Simulation summary

We ran DFT-PBEsol on Al substituting for Co in YbCo2 [Fd-3m] (1 in 16) and found that its degree of spin polarisation around E_F is -54.28 % and its highest spin moment of any atom is 1.322 μ_B. When Bi at the Cr position in orthorhombic CrFr2Se2 [No. 72] (sublattice concentration 1/6) is calculated with DFT-PBEsol (remark: doubtful: the average over energy may be far from the value at the Fermi level itself, and can even change the other way), the degree of spin polarisation around E_F is 91.22 %. When monoclinic Pd4Co [No. 12] is calculated with hybrid DFT (HSE06), the degree of spin polarisation around E_F is -54.35 % and the highest spin moment of any atom is 2.447 μ_B. When tetragonal Au2Pd9Mn [No. 123] is calculated with hybrid DFT (HSE06) (remark: doubtful), the degree of spin polarisation around E_F is -40.52 %. We ran DFT (r2SCAN) on a neutral Sr vacancy (site 1 of 2) in Sr3Fe2GaO9 [P-3m1] (45-atom cell) (remark: doubtful) and found that its degree of spin polarisation around E_F is -6.63 % and its net magnetic moment of the simulation cell (spin only) is 19.89 μ_B. We ran DFT (r2SCAN) on a neutral missing Co atom in rhombohedral CuCo3Nb2 [No. 166] (periodic cell with 24 atoms) and found that its degree of spin polarisation around E_F is 1.55 % and its highest spin moment of any atom is 1.665 μ_B. We ran DFT (r2SCAN) on LiTl2TiCl6 [R-3] and found that its degree of spin polarisation around E_F is 100 % and its highest spin moment of any atom is 0.880 μ_B. We ran DFT (r2SCAN) on Zn at the Fe position in cubic perovskite FeSrO3 (sublattice concentration 1/8) (remark: doubtful) and found that its degree of spin polarisation around E_F is 8.78 %. When Re substituting for Ru in Ca2Ru2O7 [Fd-3m] (1 in 8) is calculated with DFT-PBEsol, the degree of spin polarisation around E_F is -1.71 %. We ran hybrid DFT (HSE06) on the hexagonal Co7Fe (11-20) surface [No. 187] (film thickness 3.7 Å) and found that its degree of spin polarisation around E_F is 7.72 % and its highest spin moment of any atom is 3.323 μ_B. We ran DFT (r2SCAN) on the L10 NiFe (110) surface [No. 123] (film thickness 10.5 Å) (remark: doubtful) and found that its degree of spin polarisation around E_F is -67.83 %. When the orthorhombic Co5Ta (100) surface [No. 65] (film thickness 3.6 Å) is calculated with DFT (r2SCAN) (remark: doubtful), the degree of spin polarisation around E_F is -25.98 %. We ran hybrid DFT (HSE06) on the tetragonal CoFe4Zr5 (110) surface [No. 123] (film thickness 8.8 Å) (remark: doubtful) and found that its degree of spin polarisation around E_F is 2.60 %. When the (001) surface of MnPt2Zn8 [Immm] (10.5 Å film) is calculated with DFT (r2SCAN) (remark: not the ground state; doubtful), the degree of spin polarisation around E_F is -26.00 %. We ran DFT (r2SCAN) on tetragonal Fe2LaKO6 [No. 123] (remark: doubtful) and found that its degree of spin polarisation around E_F is 11.31 %. When a neutral F interstitial in Rb2NiF5 [P4/mmm] (32-atom cell) is calculated with DFT-PBEsol (remark: doubtful: the k-mesh, or the interpolation on it, may be too coarse), the degree of spin polarisation around E_F is 11.67 %, the net magnetic moment of the simulation cell (spin only) is 0.162 μ_B and the highest spin moment of any atom is 0.113 μ_B. We ran DFT (r2SCAN) on the monoclinic CuNi (001) surface [No. 12] (film thickness 12.7 Å) (remark: doubtful) and found that its degree of spin polarisation around E_F is -59.74 %. We ran DFT-PBEsol on the tetragonal Al8Cr (001) surface [No. 139] (film thickness 7.8 Å) (remark: doubtful) and found that its degree of spin polarisation around E_F is -7.93 %. We ran hybrid DFT (HSE06) on monoclinic Ni3Pt4Mo [No. 12] (remark: doubtful) and found that its degree of spin polarisation around E_F is -3.77 %. We ran HSE03 on a (010)-oriented film of Pd5Fe (t ≈ 11 Å, outermost Pd atoms replaced with Ni) and found that its degree of spin polarisation around E_F is -41.43 % and its highest spin moment of any atom is 3.699 μ_B. We ran HISS on a neutral missing Si atom in tetragonal FeRuCaSi2 [No. 119] (periodic cell with 25 atoms) and found that its degree of spin polarisation around E_F is 4.72 %, its net magnetic moment of the simulation cell (spin only) is 10.12 μ_B and its highest spin moment of any atom is 3.029 μ_B. When InNiO3 [Pnma] is calculated with DFT-PBEsol, the degree of spin polarisation around E_F is 6.19 % and the highest spin moment of any atom is 0.531 μ_B. When the tetragonal Ni4CoFe5 (110) surface [No. 123] (film thickness 5.2 Å) is calculated with HSE12s (remark: doubtful), the degree of spin polarisation around E_F is 27.89 %. When Ni3In [Pm-3m] is calculated with DFT (LDA) (remark: doubtful: the average over energy may be far from the value at the Fermi level itself, and can even change the other way), the degree of spin polarisation around E_F is -27.84 %.